Q: What does HSE06 hybrid DFT give for HfNbPt2Ge2 (space group Pmn21, no. 31) (remark: doubtful: it includes the strain energy of another functional's geometry)?
A: The energy relative to the composition-weighted average of HfPtGe and NbPtGe in their Pnma forms is 4.986 meV atom⁻¹.